With r2SCAN+rVV10, we obtain for Cu₂HgSnTe₂Se₂ in #5 a bulk modulus B0 of 57 GPa. Calculations on actinium germanide (AcGe₃) in #194 with r2SCAN meta-GGA yield a formation energy from the elements of -0.45 eV per atom. With r2SCAN meta-GGA, we obtain for Lu₆PtGe₂Si₈ in #25 a formation energy from the elements of -0.72 eV per atom. With r2SCAN meta-GGA, we obtain for Cu₃Ga₅As₂S₆ in #217 (ISPIN = 1) a calculated electronic band gap of 1.11 eV. Calculations on the (001) facet of scandium hafnium carbide (ScHf₃C₄) in #10 with r2SCAN meta-GGA yield a surface formation energy of 1.59 J/m2. With r2SCAN+rVV10, we obtain for lithium magnesium aluminum telluride (LiMg₂AlTe₄) in #121 an atomic volume of 31.6 Å^3/atom. Calculations on the Mn-Ru-Ga compound MnRu₂Ga₃ in #164 with r2SCAN meta-GGA yield a bulk modulus B0 of 178 GPa. With r2SCAN meta-GGA, we obtain for the (100) facet of rhodium tantalum oxide (RhTaO₄) in #109 a ΔE_ads of undissociated H₂ at the r²SCAN level of -0.90 eV. Calculations on titanium tantalum molybdenum telluride (TiTa₄Mo₃Te) in #129 with rev-vdW-DF2 yield a formation energy from the elements of -0.24 eV per atom. Calculations on a neutral O vacancy in K5Ba3Bi4Hf4O24 in P-42m (O-rich) with r2SCAN meta-GGA yield a defect formation energy of 0.11 eV. Calculations on the (10-1) surface of Al6CON4 in P21 with G0W0@r2SCAN, with the vacuum from r2SCAN yield a G0W0 ionization potential of the most stable surface of 6.84 eV and an electron affinity χ of the lowest-energy surface from G_0W_0 of 1.26 eV. Calculations on zinc beryllium selenide (ZnBeSe₂) in #6 with r2SCAN meta-GGA yield a magnetic moment of 0.00 Bohr magnetons per atom. Calculations on yttrium scandium titanium germanide (Y₂ScTiGe₂) in #131 with r2SCAN meta-GGA yield an atomic volume of 22.3 Å^3/atom. With r2SCAN+rVV10, we obtain for the (11-2) surface of K2NH2 in C2 (remark: perhaps lowered by a distortion) a surface formation energy of 0.13 J/m2. With r2SCAN meta-GGA, we obtain for Ga₄As₂O₉(111) in #66 a surface formation energy of 0.85 J/m2. With r2SCAN meta-GGA, we obtain for Zn2Al2S5 in P21 a formation energy from the elements of -1.15 eV per atom.